crystal & space group & system & theory & remark & result \\
\hline
hexagonal InGeSb & P6$_3$mc, No. 186 & - & PET-MAD-S 1.6 (machine-learned potential) & - & V/N 27.2 A^3/atom \\
tetragonal SrCrGe & P4/nmm, No. 129 & - & GGA-PBEsol & not the ground state & formation energy from the elements -0.14 eV atom⁻¹ \\
triclinic ordered BaAs$_{0.5}$P$_{3.5}$ & P1, No. 1 & - & GGA-PBEsol & doubtful & mean electronic dielectric constant ε$_∞$ 12.52; n$_{avg}$ (long-wavelength limit, mean over directions) 3.538 \\
CaMg2Bi2 & P-3m1 & +1.5% biaxial strain in the (0001) plane, other dimensions held & r²SCAN & - & E$_{strain}$ 4.094 meV per atom; avg. in-plane stress (+ = tension) 1.433 GPa \\
monoclinic MgAgGaSe$_3$ & Cm, No. 8 & - & PET-MAD-S 1.6 (machine-learned potential) & without LO-TO splitting & highest phonon wavenumber at q = 0 (without LO–TO splitting) 303 cm-1 \\
PbS2 & I4/mcm & - & BEEF-vdW & - & formation energy from the elements -0.40 eV atom⁻¹ \\
KCuSe & P63/mmc & - & OFR2 & - & theoretical E$_g$ (direct) 0.423 eV \\
MgPd3Ag2 & P-3m1 & - & r²SCAN & - & cell parameter a 4.476 Å; unit-cell parameter c 5.499 Å; density ρ 9.735 g/cc; mean nearest-neighbour distance 2.727 Å \\
tetragonal AlB$_2$N$_2$P & I-4m2, No. 119 & -3% strain applied along the [110] axis & r²SCAN & - & theoretical band-gap energy 1.31 eV \\
tetragonal Sc$_3$MoRu$_2$ & P4/mmm, No. 123 & - & r²SCAN & - & formation energy from the elements -0.27 eV atom⁻¹ \\
tetragonal Cu$_2$AlBSe$_4$ & I-4, No. 82 & - & GGA-PBEsol & - & bulk modulus B$_0$ 86 GPa \\
tetragonal NbNi$_2$Mg & P4/mmm, No. 123 & - & r²SCAN & - & formation energy from the elements -0.11 eV atom⁻¹ \\